Compound	Method	Shear modulus [GPa]	Young's modulus [GPa]
alpha-AlF3	r²SCAN	69.6	140